Simulation summary

Formula	Symmetry	System	Theory	Result	lab value
Mn2GaSi	P4mm, #99	-	r2SCAN	ρ 6.24 g cm⁻³; ΔE vs. competing phases 109 meV atom⁻¹; atomization energy per atom 3.69 eV/atom; D(E_F) 0.37 per eV per atom	-
Bi3RhZrIr3O14	C2/m	-	r2SCAN	ρ 10.10 g cm⁻³; ΔE vs. competing phases 35 meV atom⁻¹; atomization energy per atom 5.01 eV/atom; D(E_F) 0.36 per eV per atom	-
TbSn3Bi5	P4/nmm, #129	-	r2SCAN+rVV10	ρ 9.23 g cm⁻³; ΔE vs. competing phases 118 meV atom⁻¹; D(E_F) 0.45 per eV per atom	-
TiTa2AgZnSn2Ge	C2, #5	-	r2SCAN	ρ 10.03 g cm⁻³; ΔE vs. competing phases 109 meV atom⁻¹; atomization energy per atom 4.57 eV/atom; D(E_F) 0.40 per eV per atom	-
AlMo2(BO3)3	C2/c	-	r2SCAN+U	ρ 4.65 g cm⁻³; ΔE vs. competing phases 25 meV atom⁻¹	-
TaVO4	I41md, #109	-	r2SCAN+U	ρ 7.38 g cm⁻³	-
B20 CoSi	-	-	PBEsol	ρ 6.85 g cm⁻³; ΔE vs. competing phases -147 meV atom⁻¹; D(E_F) 0.16 per eV per atom	density = 6.6 g/cm³ (cubic)
Bi4Sb2Se9	P-3m1, #164	NSP calculation	r2SCAN+rVV10	ρ 6.98 g cm⁻³; atomization energy per atom 3.05 eV/atom	-
Fe2NbSb	Pmn21, #31	-	r2SCAN+rVV10	ρ 8.60 g cm⁻³; ΔE vs. competing phases 257 meV atom⁻¹; atomization energy per atom 4.80 eV/atom; D(E_F) 0.51 per eV per atom	-
TiMnFeAl	F-43m	-	r2SCAN	ρ 6.07 g cm⁻³; atomization energy per atom 4.29 eV/atom	-
Zn4MoO7	R3	-	r2SCAN	ρ 3.66 g cm⁻³; atomization energy per atom 4.25 eV/atom	-
Hf3ReOs3Ir9	Fm-3m, #225	-	r2SCAN	ρ 20.79 g cm⁻³; ΔE vs. competing phases 105 meV atom⁻¹; atomization energy per atom 7.75 eV/atom; D(E_F) 0.44 per eV per atom	-
BiTaSe4	P-1, #2	-	r2SCAN+rVV10	ρ 7.26 g cm⁻³; atomization energy per atom 4.25 eV/atom	-
Bi2Te3	Immm	-	r2SCAN+rVV10	ρ 7.42 g cm⁻³; ΔE vs. competing phases 99 meV atom⁻¹; atomization energy per atom 2.69 eV/atom	Bi2Te3 (R-3m): density = 7.73 g/cm³ (298 K), cohesive energy = 2.34 eV per atom (heats of formation)
Ni9Cu3Ge10Si2	P3, #143	-	r2SCAN+rVV10	ρ 8.10 g cm⁻³; ΔE vs. competing phases 242 meV atom⁻¹; atomization energy per atom 4.46 eV/atom; D(E_F) 0.41 per eV per atom	-
BiAl3Te3	Cm	-	r2SCAN+rVV10	ρ 5.08 g cm⁻³; ΔE vs. competing phases 12 meV atom⁻¹; atomization energy per atom 3.41 eV/atom	-
V2SiSe5	P-1, #2	-	r2SCAN+rVV10	ρ 4.91 g cm⁻³; ΔE vs. competing phases 42 meV atom⁻¹; atomization energy per atom 4.30 eV/atom; D(E_F) 0.17 per eV per atom	-
CuAl3O5	P21/m, #11	-	r2SCAN	ρ 4.38 g cm⁻³; ΔE vs. competing phases 28 meV atom⁻¹; atomization energy per atom 6.03 eV/atom	-
Sr7LaGe2V6O24	R-3m	-	PBEsol	ρ 5.90 g cm⁻³; ΔE vs. competing phases 48 meV atom⁻¹; D(E_F) 0.31 per eV per atom	-
Ag3AlGe2	P-4m2, #115	-	r2SCAN	ρ 7.09 g cm⁻³; ΔE vs. competing phases 204 meV atom⁻¹; atomization energy per atom 3.17 eV/atom; D(E_F) 0.29 per eV per atom	-
BaRh2SiS6	P-1, #2	-	r2SCAN	ρ 4.23 g cm⁻³; ΔE vs. competing phases 29 meV atom⁻¹; atomization energy per atom 4.60 eV/atom	-
monoclinic Gd2O3	-	-	r2SCAN	ρ 8.32 g cm⁻³; atomization energy per atom 7.01 eV/atom	density = 8.298 g/cm³ (monoclinic)
CaNiSnN2	R3m, #160	-	r2SCAN	ρ 5.66 g cm⁻³; ΔE vs. competing phases 236 meV atom⁻¹; atomization energy per atom 4.20 eV/atom	-
SnVF4	P21/c, #14	-	r2SCAN+U+rVV10	ρ 4.78 g cm⁻³; ΔE vs. competing phases 28 meV atom⁻¹	-